First-principles data

[r2SCAN meta-GGA] O2Si (110) surface [C222_1], d_slab = 4.4 Å: ionisation energy = 8.77 eV [observed: O2Si (amorphous): ionisation energy 9.4 eV]
[DFT (PBEsol)] MgZn5O6 [C2], (100) surface, 4.8 Å film: specific surface energy = 1.10 J m⁻²
[DFT (PBE)] Al3As4Ga5N3Sb [P3m1] (remark: doubtful: it includes the strain energy of another functional's geometry): mixing energy relative to Ga5Al3N3As5 and Ga5Al3N3Sb5 in the P3m1 structure = 15.19 meV per atom
[r2SCAN meta-GGA] ordered Zr0.5Ti0.5N (010) surface [Pmmn], d_slab = 4.4 Å (remark: doubtful: it includes the strain energy of another functional's geometry): specific surface energy = 1.45 J m⁻²
[SevenNet-l3i5 (machine-learned potential)] PtNiCuAl3 [P4mm] (remark: without LO-TO splitting): highest Γ-point phonon frequency = 362 cm-1
[HSE06@PBE] rock-salt PbSe (001) surface, d_slab = 9.3 Å: ionisation energy = 4.82 eV
[MACE-MPA-0+D3(BJ) (machine-learned potential)] ordered SnS1.25Se0.75 [P1], sulfur-site antimony (site 5 of 5), substitution level 1/10: ΔE_sub = 1.59 eV
[DFT-LDA] I-Cu2S4W, sheet, 3 layers thick: hole conductivity effective mass (directional harmonic mean) = 2.936 m_0
[DFT-LDA] HfZr4CN4 [C2/m], neutral N vacancy (next to 3 Hf and 3 Zr), 30-atom cell: average displacement of first-nearest-neighbor atoms away from the defect site = 0.071 Å, displacement d_max of the most displaced host atom = 0.076 Å
[DFT (PBE)] ordered W0.25Mo0.75N [P-3m1], neutral vacant molybdenum site (site 2 of 2), 32 atoms per supercell: average displacement of first-nearest-neighbor atoms away from the defect site = 0.004 Å, displacement d_max of the most displaced host atom = 0.098 Å
[DFT-LDA] tausonite (O3SrTi), neutral titanium-on-strontium antisite defect, 35 atoms per supercell (remark: doubtful: the moment doesn't fit the electron count, so bands are partly filled on this k-mesh): M_tot per cell = 1.776 μB, maximum local spin moment = 1.489 μB
[DFT-LDA] α-LiGaO2 [R-3m], (11-20) surface, 8.7 Å film: mean distance to the closest neighbouring atom = 1.920 Å, separation of the film's two opposite outermost atomic planes = 7.175 Å, separation of the closest pair of atoms = 1.815 Å